[r²SCAN] monoclinic silver(II,III) oxide (Ag₃O₄) [P2₁/c], (0 1 0) face, slab thickness = 13.8 Å: average distance from each atom to its closest neighbor = 2.022 Å, film thickness measured between the outermost atomic centers = 12.43 Å, shortest nearest-neighbor distance = 1.989 Å
[r²SCAN] Ba2NF [R-3m], (10-10) surface, 3.4 Å film: average distance from each atom to its closest neighbor = 2.413 Å, film thickness measured between the outermost atomic centers = 2.945 Å, shortest nearest-neighbor distance = 2.189 Å
[GGA-PBEsol] Al8 W3, (100)-oriented slab, thickness ≈ 13 Å, indexed as {320} in the underlying tetragonal cell, Ti substituted for the outermost Al: average distance from each atom to its closest neighbor = 2.643 Å, thickness between the outermost atoms = 12.92 Å, d_NN between a substituted site and the rest of the film = 2.672 Å
[r²SCAN] δ-Al₃Ni₂ (112̄0) surface, slab thickness = 6.0 Å: average distance from each atom to its closest neighbor = 2.398 Å, film thickness measured between the outermost atomic centers = 4.068 Å, shortest nearest-neighbor distance = 2.340 Å
[r²SCAN] orthorhombic Ge2 Pt3 Si1 Ti3 (1 0 0) surface [Imm2], slab thickness = 4.2 Å: average distance from each atom to its closest neighbor = 2.445 Å, film thickness measured between the outermost atomic centers = 2.362 Å, shortest nearest-neighbor distance = 2.395 Å
[HSE06] monoclinic Cu3 F2 O2 (0 1 0) surface [P2₁/c], slab thickness = 9.0 Å: average distance from each atom to its closest neighbor = 1.894 Å, film thickness measured between the outermost atomic centers = 7.726 Å, shortest nearest-neighbor distance = 1.802 Å
[GGA-PBEsol] NdAsO4 [I41/a], (001) surface, 5.7 Å film: average distance from each atom to its closest neighbor = 1.814 Å, film thickness measured between the outermost atomic centers = 4.645 Å, shortest nearest-neighbor distance = 1.689 Å
[r²SCAN] ZrTaAg [P4/nmm], (100) surface, 5.1 Å film: average distance from each atom to its closest neighbor = 2.813 Å, film thickness measured between the outermost atomic centers = 3.505 Å, shortest nearest-neighbor distance = 2.723 Å
[GGA-PBEsol] LaPtAs, (110) film, about 7 Å thick (on the ordered crystal's own axes), with Gd for the outermost La: average distance from each atom to its closest neighbor = 2.622 Å, thickness between the outermost atoms = 6.214 Å, d_NN between a substituted site and the rest of the film = 2.873 Å
[HSE06] monoclinic yttrium niobate (YNbO₄) [P2/c], (0 1 0) face, slab thickness = 16.2 Å: average distance from each atom to its closest neighbor = 1.934 Å, film thickness measured between the outermost atomic centers = 15.56 Å, shortest nearest-neighbor distance = 1.820 Å
[GGA-PBEsol] B-Ta2O5 [C2/c], (001) surface, 5.4 Å film: average distance from each atom to its closest neighbor = 1.832 Å, film thickness measured between the outermost atomic centers = 5.174 Å, shortest nearest-neighbor distance = 1.743 Å
[r²SCAN] Y3Zn2Ga [P4/mmm], (110) surface, 7.5 Å film: average distance from each atom to its closest neighbor = 3.028 Å, film thickness measured between the outermost atomic centers = 5.024 Å, shortest nearest-neighbor distance = 2.994 Å
[HSE06] ScCuSSe [C2/m], (100) surface, 6.2 Å film: average distance from each atom to its closest neighbor = 2.374 Å, film thickness measured between the outermost atomic centers = 3.958 Å, shortest nearest-neighbor distance = 2.235 Å
[HSE06] monoclinic Cd1 Cu2 Ge1 Se1 Te3 (0 1 0) surface [Cm], slab thickness = 12.8 Å: average distance from each atom to its closest neighbor = 2.494 Å, film thickness measured between the outermost atomic centers = 13.23 Å, shortest nearest-neighbor distance = 2.289 Å
[GGA-PBEsol] Hf3Nb2C3N2, (110) film, about 9 Å thick (on the ordered crystal's own axes), with Si for the outermost C: average distance from each atom to its closest neighbor = 2.220 Å, thickness between the outermost atoms = 9.235 Å, d_NN between a substituted site and the rest of the film = 2.535 Å
[r²SCAN] SrSn2Te3 [C2/m], (010) surface, 20.5 Å film: average distance from each atom to its closest neighbor = 3.140 Å, film thickness measured between the outermost atomic centers = 18.71 Å, shortest nearest-neighbor distance = 3.060 Å